Computed values

We ran MACE-MPA-0 (machine-learned potential) on TiPtSi2 [Pmn21] and found that its lowest optical phonon at the zone centre (negative if imaginary) is 64.71 cm⁻¹.